According to HSE, a pair made of P incorporated on the Si sublattice and F incorporated on the O sublattice (P_Si–F_O) in zircon-type ZrSiO4 (charge +1, spin 1/2, about Cs symmetry, nucleus: P with 3 O at 1.54 Å, part of the defect and with the most spin) (remark: this charge is never the stable one; the isotropic part lacks core polarization) has a principal ³¹P hyperfine value (smallest in size) of 2249 MHz, a principal ³¹P hyperfine value (middle in size) of 2252 MHz and a principal ³¹P hyperfine value (largest in size) of 2767 MHz.
At the RPBE ΔSCF on r²SCAN+rVV10 geometries level, an I atom (in I3Ti; bonded to Ti) of reacted TiI4 (split into I3Ti (on Co and Si) and I (on Co and Si)) on CoSi2(111) (bare, Si-Co-Si termination) (0.91 nm⁻² coverage) (remark: not checked against measurements; other products may be lower) shows a core-level I 3d5/2 binding-energy shift (relative to I bonded to Ti in gaseous titanium tetraiodide, after adding the adsorbate-free surface's work function) of -2.27 eV.
At the B3LYP-D4/C-PCM level, the third intermediate in the aqueous cleavage of the Si-O bond of SiF3-OHf(OH)3 (a cluster model of a silicate of Hf) by water (3 further explicit waters, in pure water, associative path; at this point: adduct) shows a Si-O distance (bond to the leaving group) of 1.810 Å.
According to PBEsol on HSE06 geometries, Ga on Mg's site next to N on O's site in MgO in Fm-3m (charge -1, spin 1/2, about C4v symmetry, nucleus: Mg with 1 N at 2.08 Å and 5 O at 2.12 to 2.13 Å, 3.98 Å from the atom with the most spin) (remark: this charge is never the stable one; the isotropic part lacks core polarization) has an isotropic ²⁵Mg hyperfine coupling a of -10.4 MHz and an axial ²⁵Mg hyperfine coupling b (A∥ = a + 2b) of -0.27 MHz.
According to r²SCAN, an O atom (bonded to 2 In and 2 Ga; 3.83 Å from the defect) at an O vacancy (charge +2; the missing O was bonded to 1 In and 2 Ga; nearest metals In at 2.2 Å, Ga at 2.4 Å, Ga at 3.2 Å, In at 3.7 Å and Ga at 3.8 Å) in In-Ga-Zn oxide (amorphous, 3:2:1 metal atomic ratio) (remark: not checked against measurements; a learned potential made the glass; without the cell's charged background, about 0.2 eV higher per unit of positive charge; with the core hole its sign may differ) has an initial-state O 1s binding-energy shift (relative to its element's mean in the defect-free film) of 0.43 eV and an initial-state O 1s binding-energy shift (relative to the same atom without the defect) of 0.04 eV.
At the PBEsol at r²SCAN's lattice level, Al on Hf's site next to C on O's site in HfZrO4 in Pc (polar orthorhombic phase, Hf and Zr in alternate (001) planes, charge +3, at a 3-fold site of O, C1 symmetry, local vibrational mode: the 2nd highest of 3, an asymmetric O-C-O stretch) (remark: its lab check passed, but had no case like this) shows a harmonic wavenumber of 1274 cm-1.
At the LAK on r²SCAN geometries level, 4H-SiC (P63mc) doped with 7.6×10²⁰ cm⁻³ O (1.56% of the C sublattice) (ordered neutral k-site dopants, 4 Si neighbors, undoped-host lattice (r2SCAN), site sym. m, w/o SOC) (remark: not checked against measurements; another form is close in energy, and other methods may prefer it) shows a shift of the valence band edge on doping (aligned at the host's cores) of -0.042 eV, a spectral weight kept by the valence band edge of 94 %, a share of the valence band edge on O of 0.7 %, a shift of the conduction band edge on doping (aligned at the host's cores) of 0.014 eV, a spectral weight kept by the conduction band edge of 76 % and a share of the conduction band edge on O of 0.2 %.
At the ωB97M-V//ωB97X-D3(BJ) level, the gas-phase reaction MoO2(acac)2 + C6H5OH → MoO(OC6H5)(acac)2(OH) (second reactant: a molecular model of a phenolic hydroxyl; surface modeled: an oxidised carbon mask, or a resist; acac: acetylacetonate) shows a Eckart tunneling factor at the highest transition state (100 °C) of 3.1, a Eckart tunneling factor at the highest transition state (200 °C) of 2, a Eckart tunneling factor at the highest transition state (300 °C) of 1.6 and a Eckart tunneling factor at the highest transition state (400 °C) of 1.4.